niobium aluminum nitride Nb3AlN2 [P63/mmc], -3% biaxial strain in the (0001) plane by r²SCAN -> density of electronic states g(E) within roughly 0.4 eV on either side of the Fermi level 0.546 states/eV per atom, strain energy 1.444 meV per atom, mean in-plane stress σ∥ (positive = tensile) 0.143 GPa
Cr-Rh-Pt-Pd compound CrRhPtPd [P4mm] by r²SCAN+rVV10 -> density of electronic states g(E) within roughly 0.4 eV on either side of the Fermi level 0.821 states/eV per atom, largest on-site spin moment 2.777 Bohr magnetons